First-principles data

clean (0001) surface of ruthenium, reaction [C4H9S]* + MoO2Cl2 → Cl* + [C4H9S]MoO2Cl* at a full inhibitor layer of butanethiol (bound by BuSH → C4H9S* + ½ H2; 5.7 per nm²), 1.57 nm² periodic slab model
functional: rev-vdW-DF2//r2SCAN+rVV10
remark: not checked against measurements; the separated products may be too high
reaction energy (from the separated reactants to the separated products): 1.35 eV

clean (110) surface of molybdenum, reaction MoCl5 → MoCl4* + Cl* at a full inhibitor layer of 2,2,6,6-tetramethyl-3,5-heptanedione (enol) (bound by Hthd → C11H19O2* + ½ H2; 1.3 per nm²), 1.54 nm² periodic slab model
functional: optB88-vdW//r2SCAN+rVV10
remark: not checked against measurements; other bonds change too
reaction energy (from the separated reactants to the adsorbed products): -6.61 eV